| formula | symmetry | method | result |
|---|---|---|---|
| AlAg₂F₅ | Cmcm | r2SCAN | m_e* (DOS) 0.55 mₑ; effective density of states in the conduction band at 300 K 1e+19 per cm³; energy separation between the two lowest conduction bands 2.46 eV; hole effective mass m_p* 17 mₑ; density-of-states mass m_d* for holes 23 mₑ; effective density of states in the valence band at 300 K 2.7e+21 per cm³ |
| K2GeSe3 | P-1 | r²SCAN+rVV10 | C45 -0.2 GPa; C46 -0.1 GPa; C56 0.1 GPa |
| SnRh₅Y₂Si₂ | P4/mbm | r2SCAN | reflectance at 450 nm 40 %; reflectance at 550 nm 46 %; reflectance at 633 nm 53 %; reflectance at 650 nm 54 % |
| InTl₂RbCl₆ | R-3 | r²SCAN+rVV10 | magnitude of the Cl quadrupole coupling constant 19.7 MHz; position of the highest-frequency peak in the chlorine NQR spectrum 9.95 MHz |